| Crystal | System | Functional | Remark | Result |
|---|---|---|---|---|
| a free-standing (001) film of 6 cation layers cut from antipolar orthorhombic (Pbca) Hf0.5Zr0.5O2 | indexed on a 10.0 × 5.2 × 5.1 Å cell, Hf and Zr in alternate planes, bare, doped with 1 Sr for Hf and 1 O vacancy per 53 Å² cell, dopants in the outermost cation layer | r²SCAN+rVV10 | not checked against measurements | mean effective coordination number of Sr 3.9; mean bond length of Sr 2.448 Å; mean Bader charge of Sr 1.66 e; shortest distance from Sr to O vacancy 2.33 Å; mean change in the bond vectors far from the dopants 0.03 Å |
| substrate-free (0001) slab of 6 cation planes cut from hexagonal La2O3 (space group P-3m1) | hkl for a, b, c = 3.9, 3.9, 6.1 Å, (2×2) lateral supercell, no adsorbates, 2 Sr_La and 1 V_O in each 53 Å² surface cell, dopants in cation layer 1 | r²SCAN+rVV10 | not checked against measurements | mean effective coordination number of Sr 4.4; mean bond length of Sr 2.490 Å; mean Bader charge of Sr 1.55 e; shortest distance from Sr to Sr 3.68 Å; shortest distance from Sr to O vacancy 2.52 Å; mean change in the bond vectors far from the dopants 0.01 Å |